| crystal | space group | theory | mean distance from the S site to its first shell of neighbours [Å] |
|---|---|---|---|
| C₇H₅BrS₂ | P2₁ | r²SCAN+D3(BJ) | 1.568 |